Nb₂Ni₁₁Ga₇ [P3̄m1] / r2SCAN meta-GGA / atomic volume 12.3 Å3/atom